Calculated properties

Task: estimate the r2SCAN meta-GGA result for BaSr2MgSi2O8 in #164.
Answer: Eg (r2SCAN, no SOC) 5.76 eV

Task: estimate the r2SCAN meta-GGA result for SrYCuS3 in #11.
Answer: Eg (r2SCAN, no SOC) 0.98 eV

Task: estimate the r2SCAN meta-GGA result for RbKPbF6 in #163.
Answer: Eg (r2SCAN, no SOC) 4.59 eV

Q: What does r2SCAN meta-GGA give for Rb5O2Cl in #140?
A: The Eg (r2SCAN, no SOC) is 1.63 eV.

Q: What does r2SCAN meta-GGA give for C4H7N8NaO3 in #2?
A: The Eg (r2SCAN, no SOC) is 3.80 eV.

Task: estimate the r2SCAN meta-GGA result for Cs7NbIn3As5 in #2.
Answer: Eg (r2SCAN, no SOC) 1.41 eV

Task: estimate the r2SCAN meta-GGA result for K6SbO5Br in #216.
Answer: Eg (r2SCAN, no SOC) 1.59 eV

Task: estimate the r2SCAN meta-GGA result for La3SbO4Cl4 in Pmm2.
Answer: Eg (r2SCAN, no SOC) 3.74 eV

Task: estimate the r2SCAN meta-GGA result for K6HBr5 in C2/m.
Answer: Eg (r2SCAN, no SOC) 4.31 eV

Task: estimate the r2SCAN meta-GGA result for C12H15Cl2CoN4O in #2.
Answer: Eg (r2SCAN, no SOC) 2.77 eV

Task: estimate the r2SCAN meta-GGA result for Cs4SnBr6 in R-3c.
Answer: Eg (r2SCAN, no SOC) 3.60 eV

Q: What does r2SCAN meta-GGA give for RbAcTa2O7 in #123?
A: The Eg (r2SCAN, no SOC) is 2.87 eV.